At the DFT-r2SCAN level, CeNiSn (space group Pnma, No. 62) shows an average Bader charge of Ce of 1.34 e, an average Bader charge of Ni of -0.73 e and an average Bader charge of Sn of -0.61 e.

At the DFT-r2SCAN level, CaF₇Nb (space group P2₁/m, No. 11) shows an average Bader charge of Ca of 1.76 e, an average Bader charge of Nb of 3.16 e and an average Bader charge of F of -0.70 e.

According to r²SCAN+rVV10, CrNbSe₅ (space group P2₁/m, No. 11) has an average Bader charge of Cr of 1.24 e, an average Bader charge of Nb of 1.66 e and an average Bader charge of Se of -0.58 e.

At the r²SCAN+rVV10 level, CsSe₃TeTl (space group Cmcm, No. 63) shows an average Bader charge of Cs of 0.81 e, an average Bader charge of Tl of 0.55 e, an average Bader charge of Te of 0.71 e and an average Bader charge of Se of -0.69 e.

According to DFT-r2SCAN, Hf₃Rh₂Zn₃ (space group P6̄2m, No. 189) has an average Bader charge of Hf of 1.58 e, an average Bader charge of Rh of -1.73 e and an average Bader charge of Zn of -0.42 e.

According to DFT-r2SCAN, MnPd₉Pt₂ (space group P4/mmm, No. 123) has an average Bader charge of Mn of 0.97 e, an average Bader charge of Pd of -0.06 e and an average Bader charge of Pt of -0.23 e.

At the r²SCAN+rVV10 level, BiP₂Y₄ (space group Cmcm, No. 63) shows an average Bader charge of Y of 1.55 e, an average Bader charge of Bi of -1.90 e and an average Bader charge of P of -2.14 e.

According to r²SCAN+U, CoLi₂O₄Rb₂ (space group P1̄, No. 2) has an average Bader charge of Rb of 0.84 e, an average Bader charge of Li of 0.88 e, an average Bader charge of Co of 1.66 e and an average Bader charge of O of -1.28 e.

At the DFT-r2SCAN level, B₂CoNb₂Ru₅ (space group P4/mbm, No. 127) shows an average Bader charge of Nb of 1.38 e, an average Bader charge of Co of 0.24 e, an average Bader charge of Ru of -0.48 e and an average Bader charge of B of -0.29 e.

According to r²SCAN+rVV10, Bi₅Ca₈Sn (space group I4̄, No. 82) has an average Bader charge of Ca of 1.36 e, an average Bader charge of Sn of -1.48 e and an average Bader charge of Bi of -1.89 e.

According to r²SCAN+rVV10, Br₅IIn₆ (space group C2/m, No. 12) has an average Bader charge of In of 0.69 e, an average Bader charge of I of -0.61 e and an average Bader charge of Br of -0.71 e.

At the DFT-r2SCAN level, ordered V₃W₀.₅Mo₀.₅ (space group Amm2, No. 38) shows an average Bader charge of V of 0.37 e, an average Bader charge of W of -1.31 e and an average Bader charge of Mo of -0.92 e.